## 4H-SiC, chlorine–fluorine complex (Cl$_{C}$–F$_{i}$), 4H polytype, charge -1, spin 1/2, on the hexagonal site of C, about C1 symmetry, nucleus: C with 4 Si at 1.87 to 1.89 Å, 4.39 Å from the atom with the most spin
r2SCAN on HSE06 geometries results
remark: in a test radical the isotropic part was over 25% off the all-electron value
A$_{iso}$(¹³C): 20.4 MHz
b(¹³C) (where A∥ = a + 2b): 1.56 MHz

## C (Fd-3m), Be on C's site next to Be on C's site, charge 0, spin 1, about C3v symmetry, nucleus: C with 4 C at 1.54 to 1.55 Å, 2.46 Å from the atom with the most spin, mean of 3 alike
HSE06 results
A$_{iso}$(¹³C): 5.81 MHz
b(¹³C) (where A∥ = a + 2b): 1.74 MHz
spin density integrated over the atom's Voronoi cell: 0.023 electrons
N$_s$↑ − N$_s$↓ in the atom's PAW sphere: 0.002 electrons
N$_p$↑ − N$_p$↓ in the atom's PAW sphere: 0.017 electrons